Au1 B2 Y2 [No. 65] by r2SCAN meta-GGA => Drude plasma energy ħΩ_p 5.42 eV, RMS Fermi velocity 5.50 ×10⁵ m/s, product of electrical resistivity ρ and carrier mean free path λ 10.1 ×10⁻¹⁶ Ω m², smallest principal plasma frequency 4.21 eV, ħω_p (max) 6.92 eV, ρ0λ along the best axis 6.44 ×10⁻¹⁶ Ω m²
As4 La8 P3 S1 [No. 166] by r²SCAN+rVV10 => Drude plasma energy ħΩ_p 2.55 eV, RMS Fermi velocity 6.24 ×10⁵ m/s, product of electrical resistivity ρ and carrier mean free path λ 47.3 ×10⁻¹⁶ Ω m²
Al2 Nb1 Ta2 [No. 127] by r2SCAN meta-GGA => Drude plasma energy ħΩ_p 3.69 eV, RMS Fermi velocity 5.38 ×10⁵ m/s, product of electrical resistivity ρ and carrier mean free path λ 20.1 ×10⁻¹⁶ Ω m², smallest principal plasma frequency 2.93 eV, ħω_p (max) 4.87 eV, ρ0λ along the best axis 11.5 ×10⁻¹⁶ Ω m²
Ag2 Br1 Cl3 Cu1 [No. 166] by r²SCAN+U => Drude plasma energy ħΩ_p 1.33 eV, RMS Fermi velocity 1.56 ×10⁵ m/s, product of electrical resistivity ρ and carrier mean free path λ 46.7 ×10⁻¹⁶ Ω m², smallest principal plasma frequency 1.25 eV, ħω_p (max) 1.48 eV, ρ0λ along the best axis 38.6 ×10⁻¹⁶ Ω m²
Ag3 Ca1 In2 [No. 12] by r2SCAN meta-GGA => Drude plasma energy ħΩ_p 4.68 eV, RMS Fermi velocity 7.31 ×10⁵ m/s, product of electrical resistivity ρ and carrier mean free path λ 17.6 ×10⁻¹⁶ Ω m², smallest principal plasma frequency 3.55 eV, ħω_p (max) 5.35 eV, ρ0λ along the best axis 13.4 ×10⁻¹⁶ Ω m²
Al4 Ir1 Pd2 [No. 65] by r2SCAN meta-GGA => Drude plasma energy ħΩ_p 5.15 eV, RMS Fermi velocity 7.60 ×10⁵ m/s, product of electrical resistivity ρ and carrier mean free path λ 14.6 ×10⁻¹⁶ Ω m², smallest principal plasma frequency 4.62 eV, ħω_p (max) 5.47 eV, ρ0λ along the best axis 12.7 ×10⁻¹⁶ Ω m²
Ga1 Rh2 Th1 [No. 194] by r2SCAN meta-GGA => Drude plasma energy ħΩ_p 4.07 eV, RMS Fermi velocity 4.77 ×10⁵ m/s, product of electrical resistivity ρ and carrier mean free path λ 15.0 ×10⁻¹⁶ Ω m², smallest principal plasma frequency 3.56 eV, ħω_p (max) 4.30 eV, ρ0λ along the best axis 13.6 ×10⁻¹⁶ Ω m²
Ir2 Ni1 W1 [No. 139] by r2SCAN meta-GGA => Drude plasma energy ħΩ_p 5.27 eV, RMS Fermi velocity 4.18 ×10⁵ m/s, product of electrical resistivity ρ and carrier mean free path λ 8.42 ×10⁻¹⁶ Ω m², smallest principal plasma frequency 5.12 eV, ħω_p (max) 5.55 eV, ρ0λ along the best axis 7.26 ×10⁻¹⁶ Ω m²
ThScZn2Ga2 [P-3m1] by r2SCAN meta-GGA => Drude plasma energy ħΩ_p 3.55 eV, RMS Fermi velocity 4.60 ×10⁵ m/s, product of electrical resistivity ρ and carrier mean free path λ 19.1 ×10⁻¹⁶ Ω m², smallest principal plasma frequency 2.98 eV, ħω_p (max) 3.80 eV, ρ0λ along the best axis 17.2 ×10⁻¹⁶ Ω m²
LaRh2Pt [R-3m] by r2SCAN meta-GGA => Drude plasma energy ħΩ_p 3.02 eV, RMS Fermi velocity 3.71 ×10⁵ m/s, product of electrical resistivity ρ and carrier mean free path λ 20.9 ×10⁻¹⁶ Ω m², smallest principal plasma frequency 2.71 eV, ħω_p (max) 3.16 eV, ρ0λ along the best axis 19.8 ×10⁻¹⁶ Ω m²
PdCu14As [Amm2] by r2SCAN meta-GGA => Drude plasma energy ħΩ_p 4.78 eV, RMS Fermi velocity 5.53 ×10⁵ m/s, product of electrical resistivity ρ and carrier mean free path λ 12.9 ×10⁻¹⁶ Ω m², smallest principal plasma frequency 4.62 eV, ħω_p (max) 4.90 eV, ρ0λ along the best axis 12.3 ×10⁻¹⁶ Ω m²
Cu1 Rh2 Sr4 Zn1 [No. 187] by r²SCAN+rVV10 => Drude plasma energy ħΩ_p 2.87 eV, RMS Fermi velocity 3.75 ×10⁵ m/s, product of electrical resistivity ρ and carrier mean free path λ 26.6 ×10⁻¹⁶ Ω m², smallest principal plasma frequency 2.59 eV, ħω_p (max) 3.00 eV, ρ0λ along the best axis 23.0 ×10⁻¹⁶ Ω m²